Simulation summary

Q: What does HSE06-D3(BJ)//r2SCAN+rVV10 give for the reaction O-H* + hexyne → O-(hexyne·H)* (hexyne = 3-hexyne) on m-ZrO2(-111) hydroxylated with 4.5 bridging OH nm⁻² (lateral cell area: 1.33 nm²) (remark: r2SCAN+rVV10 missed its lab check on barriers; a lower path may exist)?
A: The activation barrier (from the adsorbed state) is 1.24 eV and the transition-state energy (relative to the separated reactants) is 0.29 eV.

Task: estimate the one-shot HSE06 on r2SCAN+rVV10 orbitals and geometries result for a substrate-free HfO2 film 5 cation layers thick, cut parallel to the (111) plane of the non-polar Pbcn crystal (clean slab, indexed to a 4.9 × 5.7 × 5.2 Å bulk cell) (remark: not checked against measurements; the k-mesh can miss a band edge).
Answer: ionisation energy (mean of both faces) 7.79 eV, electron affinity (mean of both faces) 2.06 eV and calculated band gap (counting any surface states) 5.7 eV

Task: estimate the vdW-DF2 result for Hf(OEt)4 adsorbed on bare Ru(0001) (molecular adsorption, coverage 0.63 nm⁻²).
Answer: shortest bond from adsorbate Hf to surface Ru 2.72 Å

Q: What does rev-vdW-DF2 give for the NO-covered Si-terminated TiSi(210) surface (cell axes b < c < a) (simulation cell of 0.97 nm² in the surface plane)?
A: The work function (7.2 per nm²) is 6.17 eV and the mean Bader charge per adsorbate (7.2 per nm²) is -1.67 e.

Task: estimate the r²SCAN result for an O atom (bonded to 1 In, 1 Ga and 1 Zn; 3.40 Å from the defect) at interstitial H (charge -1; as H on metal; nearest metals Zn at 1.7 Å, Ga at 1.8 Å, Ga at 3.0 Å, Zn at 3.3 Å and Ga at 3.3 Å) in InGaZnO4 (amorphous, quench rate = 3 K/ps) (remark: not checked against measurements; a learned potential made the glass; usually not the lowest form at this charge; includes a lasting rearrangement of the glass; without the cell's charged background, about 0.2 eV higher per unit of positive charge; with the core hole its sign may differ).
Answer: initial-state O 1s binding-energy shift (relative to its element's mean in the defect-free film) 0.21 eV and initial-state O 1s binding-energy shift (relative to the same atom without the defect) 0.06 eV

Q: What does r2SCAN ΔSCF give for an O atom (neighbours Ga at 1.86 Å (which has 4 O), Ga at 1.91 Å (4 O), Zn at 2.05 Å (4 O), Zn at 2.05 Å (4 O); 3.43 Å from the defect) at an O vacancy (charge +2; the missing O was bonded to 1 Ga and 2 Zn; nearest metals Zn at 2.5 Å, Zn at 2.5 Å, Ga at 2.9 Å, Ga at 3.1 Å and Ga at 3.4 Å) in amorphous oxide of Ga and Zn in the atomic ratio 1:2 (remark: not checked against measurements; a learned potential made the glass; includes a lasting rearrangement of the glass; without the cell's charged background, about 0.2 eV higher per unit of positive charge)?
A: The core-level O 1s binding-energy shift (relative to its element's mean in the defect-free film) is 0.70 eV.

Q: What does harmonic transition-state theory on r2SCAN+rVV10//rev-vdW-DF2 give for H atom transfer from adsorbed CH3CCH to the Si-terminated (112) surface of tetragonal MoSi2, leaving CH3CC* (remark: the same calculation in rev-vdW-DF2 missed its lab check on barriers)?
A: The log10 of the forward rate constant in s⁻¹ (200 °C) is 4.6, the log10 of the forward rate constant in s⁻¹ (300 °C) is 6.1, the log10 of the forward rate constant in s⁻¹ (400 °C) is 7.2 and the log10 of the reaction probability per collision from the gas (300 °C) is 0.0.

Q: What does detailed balance with unit sticking on RPBE//rev-vdW-DF2 give for SiH4 on Si/Ti-terminated Ti5Si3(0001) (remark: the same calculation in rev-vdW-DF2 missed its lab check on binding energies; its magnetic state may differ from rev-vdW-DF2's; the program warned about an electronic state)?
A: The log10 of the desorption rate constant in s⁻¹ (200 °C) is -0.9, the log10 of the desorption rate constant in s⁻¹ (300 °C) is 2.1 and the log10 of the desorption rate constant in s⁻¹ (400 °C) is 4.2.

Task: estimate the r2SCAN on HSE06 geometries result for an oxygen vacancy paired with tin-site aluminum (V_O–Al_Sn) in rutile tin dioxide (space group P42/mnm) (charge +2, spin 1/2, about Cs symmetry, nucleus: Sn with 6 O at 2.04 to 2.08 Å, 4.63 Å from the atom with the most spin).
Answer: net spin on the atom (in its Voronoi cell) -0.001 electrons

Q: What does ωB97M-V//ωB97X-D3(BJ) give for the gas-phase dissociation GeEt3⁻ → GeEt2⁻ + C2H5 (remark: not checked against measurements)?
A: The dissociation energy at 0 K is 2.63 eV.

Task: estimate the r2SCAN+rVV10 result for adsorbed Ti cluster of size n = 5 on an isolated MoS2 monolayer with a 1/16 fraction of S vacancies in its top S plane (remark: this method missed its lab check; reactions weren't searched for, so a lower one may exist).
Answer: energy of a form that breaks surface bonds, relative to the lowest intact form -4.48 eV

Task: estimate the a collision-limit estimate on PBE0-D3(BJ) result for the gas-phase reaction [Ta(OEt)5]2 → 2 Ta(OEt)5 (remark: not checked against measurements).
Answer: log10 of an upper bound on the high-pressure rate constant in s⁻¹ (200 °C) 5.3, log10 of an upper bound on the high-pressure rate constant in s⁻¹ (300 °C) 8.1 and log10 of an upper bound on the high-pressure rate constant in s⁻¹ (400 °C) 10.1

Q: What does r2SCAN-D4//ωB97X-D3(BJ) give for the gas-phase dissociative ionization e⁻ + ZrEtCl2 → ZrEtCl + Cl⁺ + 2 e⁻ (remark: not checked against measurements; a ground state's spin is unsure)?
A: The thermochemical threshold energy at 0 K is 18.39 eV.

Q: What does scalar-relativistic ωB97M-V give for an isolated pair of neutral V and Zn atoms (lowest electronic state found, head-on collision, by centre-of-mass energy) (remark: not checked against measurements)?
A: The distance of closest approach (at 1 eV) is 2.069 Å, the distance of closest approach (at 3 eV) is 1.843 Å, the distance of closest approach (at 10 eV) is 1.531 Å, the distance of closest approach (at 30 eV) is 1.249 Å, the distance of closest approach (at 100 eV) is 0.969 Å and the distance of closest approach (at 300 eV) is 0.732 Å.

Q: What does RPBE give for WSi2 (C11b), (321) twin boundary (remark: not checked against measurements)?
A: The work of separation is 2.97 J/m².

Q: What does rev-vdW-DF2//r2SCAN+rVV10 give for the reaction AlMe3 → C3H8Al* + H* (by C-H scission; AlMe3 = trimethylaluminium) on W (110), bare (lateral cell area: 1.13 nm²) (remark: not checked against measurements)?
A: The reaction energy (from the separated reactants to the adsorbed products) is -2.32 eV.